Q: What does r²SCAN give for rhombohedral Zn4Mg3O7 (R3m) (+3% biaxial strain parallel to (0001)) (remark: without LO-TO splitting)?
A: The highest Γ-point phonon frequency is 646 cm-1.

Q: What does r²SCAN give for rhombohedral ordered In0.2Ga0.8As0.2Sb0.8 (R3m) (remark: without LO-TO splitting)?
A: The highest Γ-point phonon frequency is 248 cm-1.

Task: estimate the PET-OMAD-S (machine-learned potential) result for cubic InPdIrHf (F-43m) (remark: without LO-TO splitting).
Answer: highest Γ-point phonon frequency 162 cm-1

Q: What does SevenNet-0+D3(BJ) (machine-learned potential) give for monoclinic ordered ScOI0.75Br0.25 (Cm) (remark: without LO-TO splitting)?
A: The highest Γ-point phonon frequency is 511 cm-1.

Task: estimate the PET-OMat-S (machine-learned potential) result for monoclinic VZrTa10 (C2/m) (remark: without LO-TO splitting).
Answer: highest Γ-point phonon frequency 183 cm-1

Task: estimate the PBEsol result for hcp Fe (P63/mmc) (+2.25% shear strain between [0001] and [1-100]) (remark: without LO-TO splitting).
Answer: highest Γ-point phonon frequency 343 cm-1

Q: What does rev-vdW-DF2 give for orthorhombic Pd2V (Immm) ([001] axis strained uniaxially by -2.4%) (remark: without LO-TO splitting)?
A: The highest Γ-point phonon frequency is 233 cm-1.

Q: What does HSE06 give for tetragonal Sr2Ba2P2O (I4/mmm) (+1% biaxial strain parallel to (001)) (remark: without LO-TO splitting)?
A: The highest Γ-point phonon frequency is 318 cm-1.

Q: What does rigid-ion Morse (force field) give for cubic Ni2GeO4 (Fd-3m) (at 8 GPa) (remark: without LO-TO splitting)?
A: The highest Γ-point phonon frequency is 936 cm-1.

Q: What does rVV10 give for trigonal Al2Mg2Te4Se (P-3m1) ([1-100] axis strained uniaxially by +1%) (remark: without LO-TO splitting)?
A: The highest Γ-point phonon frequency is 387 cm-1.

Q: What does HSE12s give for tetragonal Cu4Pd (I4/m) (remark: without LO-TO splitting)?
A: The highest Γ-point phonon frequency is 204 cm-1.

Task: estimate the PBEsol result for rhombohedral WInN3 (R3c) (remark: without LO-TO splitting).
Answer: highest Γ-point phonon frequency 927 cm-1

Q: What does PBEsol give for rhombohedral Sn2CdPb2S5 (R-3m) (+0.75% biaxial strain parallel to (0001)) (remark: without LO-TO splitting)?
A: The highest Γ-point phonon frequency is 236 cm-1.

Q: What does rev-vdW-DF2 give for cubic AlIr2Si (Fm-3m) (remark: without LO-TO splitting)?
A: The highest Γ-point phonon frequency is 326 cm-1.

Task: estimate the SevenNet-l3i5 (machine-learned potential) result for LaMoN3 (Cmcm) (remark: without LO-TO splitting).
Answer: highest Γ-point phonon frequency 843 cm-1

Task: estimate the r²SCAN result for Ag4Zn2Si2Se3S5 (P1) (remark: without LO-TO splitting).
Answer: highest Γ-point phonon frequency 507 cm-1

Q: What does PET-MAD-S 1.6 (machine-learned potential) give for orthorhombic PdV2 (Fmmm) (remark: doubtful: it relaxed to a cell whose proportions differ from the given one's by over 8%; without LO-TO splitting)?
A: The highest Γ-point phonon frequency is 291 cm-1.

Q: What does PET-MAD-S 1.6 (machine-learned potential) give for rhombohedral ordered InAs0.4P0.6 (R3m) (remark: without LO-TO splitting)?
A: The highest Γ-point phonon frequency is 329 cm-1.

Q: What does r²SCAN give for orthorhombic Sn3CoRe2 (Cmmm) (remark: doubtful: the cells may be in different spin or electronic states, so their differences needn't come from the stated change; without LO-TO splitting)?
A: The highest Γ-point phonon frequency is 223 cm-1.

Q: What does r²SCAN give for tetragonal CaCsP (P4/nmm) (at 4 GPa) (remark: without LO-TO splitting)?
A: The highest Γ-point phonon frequency is 285 cm-1.

Q: What does GAM give for LaNiGa5 (P4/mmm) (remark: without LO-TO splitting)?
A: The highest Γ-point phonon frequency is 225 cm-1.

Q: What does MACE-MPA-0 (machine-learned potential) give for rhombohedral SnCdPb2Se4 (R3m) ([0001] axis strained uniaxially by -1.6%) (remark: without LO-TO splitting)?
A: The highest Γ-point phonon frequency is 165 cm-1.

Q: What does PET-OMat-S (machine-learned potential) give for tetragonal NiFe2Mn (I4/mmm) (-1% biaxial strain parallel to (001)) (remark: without LO-TO splitting)?
A: The highest Γ-point phonon frequency is 269 cm-1.

Task: estimate the r²SCAN result for NaBiHf2O6 (R3) (+3% uniaxial strain along [11-20], other dimensions held) (remark: without LO-TO splitting).
Answer: highest Γ-point phonon frequency 784 cm-1